Simulation summary

C [Fd-3m], neutral C interstitial, 54-atom cell by DFT-r2SCAN (remark: doubtful) -> maximum site-projected spin moment 0.261 Bohr magnetons